When MoO2Cl2* → MoO2Cl* + Cl* on Mo(321) already carrying 5.4 × 10¹⁴ Si adatoms/cm² (surface cell area 1.11 nm²) is calculated with RPBE//rev-vdW-DF2 (remark: the barrier may be too high, as the path starts above the reactants' lowest state), the ETS relative to the gas-phase reactant is -1.54 eV. We ran optB88-vdW//rev-vdW-DF2 on HCOOH(ads) → HCOO(ads) + H(ads) on Ru(0001) with 1.3 nm⁻² of preadsorbed hexafluoroacetylacetonate (1.59 nm² cell, hfac: hexafluoroacetylacetonate) (remark: the same calculation in rev-vdW-DF2 missed its lab check on clean surfaces' barriers; any barrier to entering the layer is left out) and found that its ETS relative to the gas-phase reactant is -0.64 eV.